{"formula": "low-density a-InGaZnO4 model with ρ = 5.24 g·cm⁻³", "case": "O atom (bonded to 2 In and 1 Ga at 1.85 to 2.13 Å) (the higher in coupling of 2 such), defect-free quenched configuration #8", "xc": "r2SCAN", "remark": "such values missed their lab check; a learned potential made the glass", "quadrupole coupling C_Q of ¹⁷O [MHz]": 4.91, "field-gradient asymmetry η": 0.42}
{"formula": "amorphous Al2O3 with 7.2 OH per nm², carrying the product of O-H* + RuO4 → O-RuO3(OH)*", "case": "H2 adsorbed, in-plane cell area 1.11 nm², pressure of the gas 10 Pa", "xc": "transition-state theory on rev-vdW-DF2//r2SCAN+rVV10", "remark": "not checked against measurements; one patch of a glass that a learned potential made; the slab has a lower form", "log10 of the equilibrium fractional coverage by the intact molecule, ignoring reactions (250 °C)": -7.7}
{"formula": "polar o-phase (Pca21) Hf0.5Zr0.5O2 (011) film with 8 layers of metal ions and vacuum on both sides", "case": "polar along c, Hf and Zr ordered in alternate layers, positive face with 4 adsorbed H2O minus 1 H⁺, negative face with 4 adsorbed H2O plus 1 H⁺, all per 37 Å²", "xc": "r2SCAN+rVV10", "remark": "not checked against measurements; some molecules are loosely bound and turn easily; sensitive to the arrangement of H; the k-mesh can miss a band edge", "ionisation energy (polarization's positive face) [eV]": 7.01, "ionisation energy (polarization's negative face) [eV]": 5.75, "electron affinity (polarization's positive face) [eV]": 2.49, "electron affinity (polarization's negative face) [eV]": 1.23, "theoretical band gap (counting any surface states) [eV]": 4.5}
{"formula": "amorphous HfO2 with 6.7 OH per nm²", "case": "reaction O-H* + MoCl5 → O-MoCl4* + HCl at a full inhibitor layer of (dimethylamino)trimethylsilane (bound by SiMe3(NMe2) + H* → SiC3H9* + C2H7N; 2.5 per nm²), less one molecule per cell,, 1.19 nm² cell", "xc": "r2SCAN+rVV10", "remark": "not checked against measurements; from a constrained structure, not a true saddle; one patch of a glass that a learned potential made; the true top may be higher", "transition-state energy (relative to the separated reactants) [eV]": -0.28, "activation barrier (from the adsorbed state) [eV]": 1.96, "shift of the transition-state energy by the inhibitor (inhibited less uninhibited surface, each at its best site) [eV]": 1.66}
{"formula": "bare W(110) surface", "case": "reaction Hf(NMe2)4 → Hf(NMe2)3* + NMe2* (Hf(NMe2)4 = tetrakis(dimethylamido)hafnium) at a full inhibitor layer of butylphosphonic acid (bound by BuPO3H2 → PC4H10O3* + ½ H2; 5.4 per nm²), less one molecule per cell,, in-plane cell area 1.48 nm², pressure of the gas 10 Pa", "xc": "transition-state theory on r2SCAN+rVV10", "remark": "not checked against measurements; from a constrained structure, not a true saddle; the final products' energy is unknown; the inhibitors move aside, over an unknown barrier; the reference layer relaxed to a lower form; with estimated vibrations", "log10 of the net rate per site in s⁻¹, ignoring competing reactions (150 °C)": -95.7, "log10 of the net rate per site in s⁻¹, ignoring competing reactions (250 °C)": -78.8, "log10 of the net rate per site in s⁻¹, ignoring competing reactions (350 °C)": -67.3}
{"formula": "bare Mo(110) surface", "case": "reaction C4H7O* + H2O → butanal + OH* at a full inhibitor layer of butanal (bound by butanal → C4H7O* + ½ H2; 5.9 per nm²), simulation cell cross-section 1.54 nm²", "xc": "RPBE//r2SCAN+rVV10", "remark": "r2SCAN+rVV10 missed its lab check on layers' densities and losses; a higher saddle may lie on the way; the reference surface relaxed to a lower form", "activation barrier (from the adsorbed state) [eV]": 0.73, "transition-state energy (relative to the separated reactants) [eV]": 1.27}
{"formula": "ZrO2 in the tetragonal P42/nmc phase with 3.12% calcium and 6.25% tantalum substitution on the cation sublattice", "case": "σ = 0, single SQS configuration, Zr29Ta2CaO64", "xc": "PBEsol", "remark": "not checked against measurements", "shortest edge of the pseudocubic cell [Å]": 5.067, "middle edge of the pseudocubic cell [Å]": 5.080, "longest edge of the pseudocubic cell [Å]": 5.173}
{"formula": "amorphous mixed oxide of indium, gallium and zinc in the atomic proportions 4:2:3", "case": "O atom (bonded to 1 In and 2 Zn; 3.04 Å from the defect) at an O vacancy holding two H (charge 0; as two H on metals; the missing O was bonded to 3 In and 1 Zn; nearest metals Zn at 2.1 Å, In at 2.2 Å, In at 2.3 Å, In at 2.5 Å and Zn at 3.1 Å)", "xc": "r2SCAN", "remark": "such values missed their lab check; a learned potential made the glass", "quadrupole coupling C_Q of ¹⁷O [MHz]": 4.41, "field-gradient asymmetry η": 0.70}
{"formula": "SiO2(0001) (α-quartz) with a surface hydroxyl density of 9.7 nm⁻² in the form of geminal silanols", "case": "etch step (*O)2SiF(OH) + H2O(g) → (*O)SiF(OH)2 + *OH (H2O breaking the Si-O back bond), 1.44 nm^2 surface supercell", "xc": "transition-state theory on r2SCAN+rVV10", "remark": "this method missed its lab check on barriers; a higher saddle may lie on the way", "log10 of the rate of crossing the barrier in s⁻¹ (from the gas at 1 Torr, per free site, 25 °C)": -14.5, "log10 of the rate of crossing the barrier in s⁻¹ (from the gas at 1 Torr, per free site, 250 °C)": -7.5, "log10 of the rate of crossing the barrier in s⁻¹ (from the gas at 1 Torr, per free site, 600 °C)": -3.6, "log10 of the rate constant of crossing the barrier in s⁻¹ (from the adsorbed state, 25 °C)": -12.8, "log10 of the rate constant of crossing the barrier in s⁻¹ (from the adsorbed state, 250 °C)": -2.2, "log10 of the rate constant of crossing the barrier in s⁻¹ (from the adsorbed state, 600 °C)": 3.3}
{"formula": "eta-TiNi3", "sg": "P63/mmc", "case": "r2SCAN structure", "xc": "PBEsol + Boltzmann transport with a constant relaxation time", "remark": "the same calculation in r2SCAN missed its lab check on Hall coefficients for a constant mean free path; a component's sign depends on the scattering that is assumed", "ordinary weak-field Hall coefficient at 295 K (negative if electron-like) (field along a) [×10⁻¹⁰ m³/C]": 21.4, "ordinary weak-field Hall coefficient at 295 K (negative if electron-like) (field along c) [×10⁻¹⁰ m³/C]": 54.9, "ordinary weak-field Hall coefficient at 295 K (negative if electron-like) (averaged over directions) [×10⁻¹⁰ m³/C]": 32.6}
{"formula": "4H-SiC", "case": "point defect Cr(Si), 4H polytype, charge 0, spin 1, on the quasi-cubic site of Si, about C3v symmetry, nucleus: Si with 4 C at 1.88 to 1.89 Å, 3.07 Å from the atom with the most spin, mean of 9 alike", "xc": "HSE06", "net spin on the atom (in its Voronoi cell) [electrons]": 0.008, "net s spin on the atom (in its PAW sphere) [electrons]": 0.003, "net p spin on the atom (in its PAW sphere) [electrons]": 0.005, "net d spin on the atom (in its PAW sphere) [electrons]": -0.001}
{"formula": "*SiH3OCH(CH2N(CH3)2)(CH3) → *SiH2OCH(CH2N(CH3)2)(CH3) + *H on NiSi(111) (Ni/Si-term.)", "xc": "RPBE//rev-vdW-DF2", "remark": "the saddle has no imaginary mode on a rigid slab; it probably has a faster way to split; DFT didn't follow the whole path", "energy of the transition state relative to the gas-phase reactant [eV]": 1.05}
{"formula": "rhombohedral LiNbO3", "sg": "R3c", "case": "point defect Cr(i), each chemical potential set to the energy per atom of the pure element", "xc": "rev-vdW-DF2 with HSE06 band edges", "remark": "a lower state may be missing; the guest may have taken a host atom's site; not checked against measurements", "formation energy with Fermi level in mid gap [eV]": -2.79, "most stable charge with Fermi level in mid gap [e]": 3}
{"formula": "surface reaction SiCl2N(C(CH3)(NCH3))(CH3)(ads) → SiClN(C(CH3)(NCH3))(CH3)(ads) + Cl(ads) on CoSi2(111) with Si termination", "xc": "RPBE//rev-vdW-DF2", "remark": "not checked against measurements", "reaction energy (each species adsorbed separately) [eV]": 0.09}
{"formula": "hydrogen-covered silicon (001)-2×1 surface with its in-plane lattice parameter changed by −3.0%", "case": "reaction SiH4(g) + H* → SiH3* + H2(g) (exchange with a surface group; the molecule's Si atom gives one of its own H atoms to the leaving group, and takes the surface's) at a surface Si atom, periodic surface cell, 2.22 nm²", "xc": "HSE06-D3(BJ)//r2SCAN+rVV10", "remark": "not checked against measurements", "adsorption energy before reaction (negative if bound) [eV]": -0.21, "reaction energy (from the separated reactants to the separated products) [eV]": -0.27, "reaction energy (from the separated reactants to the adsorbed products, before desorption) [eV]": -0.34, "desorption energy of the gaseous product [eV]": 0.06}
{"formula": "V2AlC", "sg": "P63/mmc", "case": "H migration by the interstitial mechanism, no tunneling, in the fastest direction, within the (001) plane, under 1 bar of H2, as if the solution stayed dilute and no compound formed", "xc": "RPBE + harmonic transition-state theory on rescaled r2SCAN geometries and vibrations", "remark": "not checked against measurements", "log10 of the permeability in atoms/(m s) (100 °C)": 7.6, "log10 of the permeability in atoms/(m s) (400 °C)": 12.6, "log10 of the permeability in atoms/(m s) (800 °C)": 15.0}
{"formula": "one N atom replacing one O atom in amorphous In-Ga-Zn oxide (In:Ga:Zn atomic ratio 3:2:1)", "case": "on a fourfold-coordinated O site with Ga (1.98, 2.11 Å) and In (2.12, 2.19 Å) neighbors in the defect-free host", "xc": "HSE06 (relaxed in HSE06)", "remark": "a learned potential made the glass; not checked against measurements, and a related check on crystals missed; the RPA puts such levels lower in energy; one site in one model", "transition level below conduction band (+1/-1) [eV]": 1.11}
{"formula": "gas-phase ligand-exchange reaction SiBr4 + Zn(C2H5)2 → SiBr3CH2CH3 + Zn(C2H5)Br", "xc": "transition-state theory with Eckart tunneling on ωB97M-V//ωB97X-D3(BJ)", "remark": "not checked against measurements", "log10 of the rate constant in cm³ molecule⁻¹ s⁻¹ (100 °C, high-pressure limit)": -27.6, "log10 of the rate constant in cm³ molecule⁻¹ s⁻¹ (200 °C, high-pressure limit)": -25.0, "log10 of the rate constant in cm³ molecule⁻¹ s⁻¹ (300 °C, high-pressure limit)": -23.4, "log10 of the rate constant in cm³ molecule⁻¹ s⁻¹ (400 °C, high-pressure limit)": -22.1}
{"formula": "(010) surface of YF3", "case": "ligand transfer F* + SiCl2(CH3)2 → Cl* + SiFCl(CH3)2, which hands Cl to a top Y atom (originally bonded to 8 F), 1.66 nm^2 surface supercell", "xc": "r2SCAN+rVV10", "remark": "the saddle covers only a later part of the step", "Cl-Y distance at the transition state (a bond that the reaction forms) [Å]": 2.61, "Si-F distance at the transition state (a bond that the reaction forms) [Å]": 1.70, "Si-Cl distance at the transition state (a bond that the reaction breaks) [Å]": 2.88, "F-Y distance at the transition state (a bond that the reaction breaks, shorter of two) [Å]": 2.35, "F-Y distance at the transition state (a bond that the reaction breaks, longer of two) [Å]": 2.84, "lower bound on the transition state's imaginary frequency [cm-1]": 29}
{"formula": "gaseous CdO", "case": "name: cadmium monoxide", "xc": "B2GP-PLYP-D3(BJ)//ωB97X-D3(BJ)", "remark": "not checked against measurements; spin-contaminated; the neutral has a lower form", "vertical ionization energy [eV]": 8.64, "adiabatic ionization energy [eV]": 8.57}
{"formula": "the gas-phase reaction IrF4 → IrF3 + F", "xc": "a collision-limit estimate on r2SCAN-D4//PBE0-D3(BJ)", "remark": "not checked against measurements", "log10 of an upper bound on the high-pressure rate constant in s⁻¹ (200 °C)": -28.8, "log10 of an upper bound on the high-pressure rate constant in s⁻¹ (300 °C)": -20.7, "log10 of an upper bound on the high-pressure rate constant in s⁻¹ (400 °C)": -15.0}
{"formula": "the reaction CH2CHCH* + O* → CH2CHC* + OH* on Ir(211)", "xc": "harmonic transition-state theory on rev-vdW-DF2", "remark": "this method missed its lab check on barriers; a much lower path may exist", "log10 of the forward rate constant in s⁻¹ (200 °C, per site at unit coverages)": -6.1, "log10 of the forward rate constant in s⁻¹ (300 °C, per site at unit coverages)": -2.8, "log10 of the forward rate constant in s⁻¹ (400 °C, per site at unit coverages)": -0.5, "log10 of the backward rate constant in s⁻¹ (300 °C, per site at unit coverages)": -3.2}
{"formula": "polar orthorhombic (Pca21) HfO2 with uncompensated vacancies on 4.69% of the O sites", "case": "stress-free, Hf32O61 cell, single domain, axis 1 the long one and 3 along the polarization as counted from fluorite", "xc": "HSE06", "remark": "not checked against measurements", "elastic constant C44 [GPa]": 98, "elastic constant C55 [GPa]": 92, "elastic constant C66 [GPa]": 135}
{"formula": "LaAuAl", "sg": "Pnma", "case": "structure optimized with r2SCAN, axes chosen so that a > c > b", "xc": "r2SCAN + Boltzmann transport with a constant mean free path", "remark": "this method missed its lab check; the bands' parts of the mean Hall coefficient nearly cancel, so unequal scattering could change even its sign", "apparent carrier density from the size of the mean Hall coefficient at 295 K [×10²² cm⁻³]": 6.94, "Hall mobility at 295 K per nm of mean free path [cm²/(V s)]": 0.495}
{"formula": "gas-phase reaction GaH(NMe2)2 → Ga(NMe2)2 + H", "xc": "PBE0-D3(BJ)", "remark": "not checked against measurements", "bond dissociation enthalpy at 298 K [kJ/mol]": 330.1, "reaction entropy at 298 K and 1 bar [J/(mol K)]": 120}
{"formula": "Ti3O", "sg": "P312", "case": "r²SCAN geometry", "xc": "PBEsol", "ballistic conductance per area (across the (0001) plane) [×10¹⁵ S/m²]": 0.263, "ballistic conductance per area (across the (10-10) plane) [×10¹⁵ S/m²]": 0.163, "ballistic conductance per area (across the (11-20) plane) [×10¹⁵ S/m²]": 0.169, "ballistic conductance per area (across the (10-11) plane) [×10¹⁵ S/m²]": 0.186}
{"formula": "In impurity in the Σ17 (410)/[001] symmetrical tilt grain boundary of fcc Cu", "case": "0.79 nm² per solute atom", "xc": "RPBE", "remark": "only its sign in r2SCAN was checked against measurements", "Rice-Wang change in the work of separation per solute atom (negative if embrittling) (solute left where the cleavage finds it) [eV]": -0.04}
{"formula": "a free-standing (100) film of 7 cation layers cut from cubic (fluorite, Fm-3m) CeO2", "case": "bare", "xc": "r2SCAN+rVV10", "remark": "not checked against measurements; the k-mesh can miss a band edge", "ionisation energy (mean of both faces) [eV]": 7.21, "electron affinity (mean of both faces) [eV]": 5.35, "theoretical band gap (counting any surface states) [eV]": 1.9}
{"formula": "amorphous In-Ga-Zn oxide (In:Ga:Zn = 1:1:2)", "case": "Ga atom (neighbours O at 1.80, 1.83 and 1.87 Å; nearest metal Zn at 2.75 Å; 1.88 Å from the defect) with the most spin in its sphere at an O vacancy (charge +1; the missing O was bonded to 1 In, 1 Ga and 2 Zn; nearest metals Zn at 1.8 Å, Ga at 1.9 Å, In at 2.2 Å, Zn at 2.4 Å and In at 3.4 Å)", "xc": "LAK on r2SCAN geometries", "remark": "not checked against measurements; a learned potential made the glass; it may ionize in a larger cell; the isotropic part lacks core polarization; this form is never the stable one in HSE06", "isotropic ⁶⁹Ga hyperfine coupling [MHz]": 967, "principal ⁶⁹Ga hyperfine value (smallest in size) [MHz]": 909, "principal ⁶⁹Ga hyperfine value (middle in size) [MHz]": 912, "principal ⁶⁹Ga hyperfine value (largest in size) [MHz]": 1081}
{"formula": "bond scission of adsorbed BH2Cl that gives BHCl* and H* on rhodium (211)", "xc": "rev-vdW-DF2", "B-H distance in the transition state (breaking bond) [Å]": 1.83, "magnitude of the transition state's imaginary frequency (rigid slab) [cm-1]": 319, "net Bader charge on the adsorbate in the transition state [e]": -0.04}
{"formula": "gas-phase reaction SiH(CH3)3 + HCl → SiCl(CH3)3 + H2", "xc": "r2SCAN-D4//ωB97X-D3(BJ)", "reaction enthalpy at 298 K [kJ/mol]": -108.1}
{"formula": "rhombohedral AlF3", "case": "point defect O(i)", "xc": "r2SCAN with HSE06 band edges", "remark": "a lower state may be missing; the guest may have taken a host atom's site", "lowest stable charge [e]": -2}